Within DD-r2SCANH, CaO2 (Cmcm, #63) is found to have a calculated electronic band gap of 6.32 eV.
Within r2SCAN, NaBeAs (P-6m2, #187) is found to have a calculated electronic band gap of 0.89 eV.
Measurements on TlBiS2 (R-3m) find a band gap of 0.4 eV. TlBiS2 (R3m, #160) was studied in vdW-DF2, where its calculated electronic band gap equals 0.79 eV.
Be2ZnCdSe4 (Pm) was studied in optPBE-vdW, where its calculated electronic band gap equals 1.63 eV.